First-principles data

Hf2ZrSnO8 (I-42m)
functional: PBE+D3(BJ)
remark: doubtful: the cell and its end members may not have kept one structure
energy of mixing from Hf3ZrO8 and ZrSn3O8 in the I-42m structure: -6.904 meV/atom